DFT results

Within DFT (r2SCAN), NiGe (#62) (structure type MnP, b < a < c, shear plane (101), shear direction [010], all other σij = 0) is found to have an interatomic distance of the Ni-Ni neighbours stretched most by the load at 0% strain in shear of 2.817 Å, an interatomic distance of the Ni-Ni neighbours stretched most by the load at 1.4% strain in shear of 2.838 Å, an interatomic distance of the Ni-Ni neighbours stretched most by the load at 3.5% strain in shear of 2.875 Å, an interatomic distance of the Ni-Ni neighbours stretched most by the load at 7% strain in shear of 2.973 Å, an interatomic distance of the Ni-Ni neighbours stretched most by the load at 8.8% strain in shear of 3.060 Å and an interatomic distance of the Ni-Ni neighbours stretched most by the load at 10.5% strain in shear of 3.198 Å.